| Compound | System | Method | Remark | Thermochemical onset at 0 K [eV] |
|---|---|---|---|---|
| gas-phase dissociative ionization e⁻ + BH(NMe2) → B(NMe2)⁺ + H + 2 e⁻ | - | B2GP-PLYP-D3(BJ)//ωB97X-D3(BJ) | not checked against measurements | 11.22 |
| gas-phase dissociative electron attachment e⁻ + Si(NMe2)2(NEtMe) → Si(NMe2)2 + NEtMe⁻ | - | r2SCAN-D4//ωB97X-D3(BJ) | not checked against measurements | 1.50 |
| the gas-phase dissociative electron attachment e⁻ + Ni(NH2) → Ni⁻ + NH2 | - | CCSD(T)//ωB97X-D3(BJ) | not checked against measurements; spin-contaminated | 1.70 |
| gas-phase ion-pair formation e⁻ + Ir(allyl)(CO) → Ir(CO)⁻ + allyl⁺ + e⁻ | - | PBE0-D3(BJ)//ωB97X-D3(BJ) | not checked against measurements | 9.96 |
| the gas-phase dissociative electron attachment e⁻ + CFClBr2 → CClBr2⁻ + F | - | ωB97M-V//ωB97X-D3(BJ) | not checked against measurements | 2.31 |
| gas-phase dissociative electron attachment e⁻ + Te(iPr)Cl → Te(iPr) + Cl⁻ | - | PBE0-D3(BJ)//ωB97X-D3(BJ) | not checked against measurements; a structure keeps a stray imaginary mode | -0.81 |
| the gas-phase dissociative ionization e⁻ + Re(O)H → ReH⁺ + O + 2 e⁻ | - | B2GP-PLYP-D3(BJ)//ωB97X-D3(BJ) | not checked against measurements; includes a large, rough spin-orbit shift; a ground state's spin is unsure | 14.03 |
| electron ionization of gaseous RuCl3(NH2) with neutral loss of RuCl3 to leave NH2⁺ and 2 free electrons | - | PBE0-D3(BJ)//ωB97X-D3(BJ) | not checked against measurements | 13.49 |
| the gas-phase dissociative electron attachment e⁻ + SnH3 → SnH2 + H⁻ | - | r2SCAN-D4//ωB97X-D3(BJ) | not checked against measurements | 1.48 |
| dissociative electron attachment to gas-phase MoO2FCl yielding MoO2Cl⁻ + F | - | PBE0-D3(BJ)//ωB97X-D3(BJ) | not checked against measurements; a ground state's spin is unsure | 3.00 |
| the gas-phase dissociative ionization e⁻ + (SiMe2OMe)2O → (CH3)2SiOSi(CH3)2OCH3⁺ (rearranged) + OCH3 + 2 e⁻ | parent molecule: 1,3-dimethoxytetramethyldisiloxane | r2SCAN-D4//ωB97X-D3(BJ) | not checked against measurements | 9.78 |
| gas-phase dissociative ionization e⁻ + FeCpCl(CO) → FeCl(CO) + Cp⁺ + 2 e⁻ | - | B2GP-PLYP-D3(BJ)//ωB97X-D3(BJ) | not checked against measurements; a ground state's spin is unsure; spin-contaminated | 10.96 |
| the gas-phase dissociative ionization e⁻ + SiEt(NMe2) → SiEt + NMe2⁺ + 2 e⁻ | - | B2GP-PLYP-D3(BJ)//ωB97X-D3(BJ) | not checked against measurements; a ground state's spin is unsure; the ion is taken intact, though it has a lower isomer | 12.80 |
| loss of F⁻ from MoF6 on gas-phase electron attachment to leave neutral MoF5 | - | PBE0-D3(BJ)//ωB97X-D3(BJ) | not checked against measurements | 0.38 |
| the gas-phase dissociative electron attachment e⁻ + MoCl4(OEt) → MoCl3(OEt) + Cl⁻ | - | ωB97M-V//ωB97X-D3(BJ) | not checked against measurements | -1.31 |
| the gas-phase ion-pair formation e⁻ + SnF3Cl → SnF2Cl⁺ + F⁻ + e⁻ | - | ωB97M-V//ωB97X-D3(BJ) | not checked against measurements | 10.75 |
| loss of Cl⁻ from TiClBr2 on gas-phase electron attachment to leave neutral TiBr2 | - | CCSD(T)//ωB97X-D3(BJ) | not checked against measurements | 0.98 |
| formation of the GaBr2(CO)⁺/Br⁻ ion pair in electron collisions with free GaBr3(CO) molecules | - | ωB97M-V//ωB97X-D3(BJ) | not checked against measurements | 7.60 |
| gas-phase dissociative ionization e⁻ + SiMe2(CF3) → SiMe2⁺ + CF3 + 2 e⁻ | - | r2SCAN-D4//ωB97X-D3(BJ) | not checked against measurements | 10.29 |
| gas-phase ion-pair formation e⁻ + Ru(cod)(CO)3 → Ru(cod)(CO)2⁻ + CO⁺ + e⁻ | cod: 1,5-cyclooctadiene | r2SCAN-D4//ωB97X-D3(BJ) | not checked against measurements | 14.13 |
| gas-phase dissociative ionization e⁻ + AsH(NMe2) → As(NMe2)⁺ + H + 2 e⁻ | - | r2SCAN-D4//ωB97X-D3(BJ) | not checked against measurements | 9.77 |
| V⁻ formation from gaseous V(OH) by electron attachment with loss of neutral OH | - | r2SCAN-D4//ωB97X-D3(BJ) | not checked against measurements | 4.05 |
| gas-phase ion-pair formation e⁻ + IrCp(CO)(NCMe) → Ir(CO)(NCMe)⁺ + Cp⁻ + e⁻ | NCMe: acetonitrile | B2GP-PLYP-D3(BJ)//ωB97X-D3(BJ) | not checked against measurements | 8.95 |
| loss of O⁻ from CF3CO on gas-phase electron attachment to leave neutral CF3C | parent molecule: trifluoroacetyl radical | B2GP-PLYP-D3(BJ)//ωB97X-D3(BJ) | not checked against measurements | 6.67 |